formula  system  method  minimum adsorbate–surface Ir–Al distance [Å]  shortest Ir_ads–Ir_surf distance [Å]  Ir–C bond length in the adsorbate [Å]  C–O bond length in the adsorbate [Å]
Ir(CO) adsorbed on Al/Ir-terminated IrAl(110) precovered with 6.8 Al(CH3) per nm²  1.02 nm² cell  rev-vdW-DF2  2.52  2.96  1.86  1.17